Calculated properties

MACE-MPA-0 (machine-learned potential) predicts that tetragonal Ag2Ta3 (#139) has an energy of formation of 0.16 eV/atom.